Cu2MgGeTe4 (I-42m) was studied in r2SCAN+rVV10, where its shear modulus equals 21.4 GPa, its Young's modulus equals 56.5 GPa, its Poisson ratio equals 0.32, its density equals 5.44 g/cm³, its hydrostatic bulk modulus equals 52.6 GPa and its universal anisotropy index equals 0.80. Within r²SCAN, H-phase Ti2AlC is found to have a mean Bader basin volume (Ti) of 10.0 Å³, a mean Bader basin volume (Al) of 22.5 Å³ and a mean Bader basin volume (C) of 12.9 Å³. Within r²SCAN, Zr4CBi2N (P-3m1) is found to have a states at Fermi level with spin-orbit coupling of 0.49 per eV per atom. ytterbium zinc osmium oxide (Yb2ZnOsO6) (C2/m) was studied in r²SCAN, where its states at Fermi level with spin-orbit coupling equals 1.00 per eV per atom. Within r²SCAN, Mg2AgAu4Al (R-3m) is found to have a unscreened plasma energy of free electrons of 7.58 eV, a least unscreened plasma energy over polarisations of 7.04 eV, a plasmonic quality −ε1/ε2 at 633 nm of 0.95, a sunlight absorbed by an opaque piece of 19 %, a daylight through a 10 nm film of 19 % and a width of hyperbolic range of 0.00 eV. Within r²SCAN, Mg3Ni2Sn2 (R-3m) is found to have a colour CIELAB (L*) of 79, a colour CIELAB (a*) of -2, a colour CIELAB (b*) of 3 and a colour CIELAB (C*) of 4. potassium cobalt tantalum sulfide (KCoTaS3) (P21/m) was studied in r²SCAN, where its states at Fermi level with spin-orbit coupling equals 0.17 per eV per atom and its cohesive energy with spin-orbit coupling equals 4.77 eV/atom. Within r2SCAN+rVV10, potassium cadmium zirconium selenide (K2CdZrSe4) (P2/m) is found to have a field gradient Vzz (Cd) of 8.28 ×10²¹ V/m², a field gradient's asymmetry (Cd) of 0.05, a field gradient Vzz (Zr) of -2.94 ×10²¹ V/m², a field gradient's asymmetry (Zr) of 0.12, a quadrupole coupling size (Zr) of 12.5 MHz and a highest NQR line (Zr) of 3.74 MHz.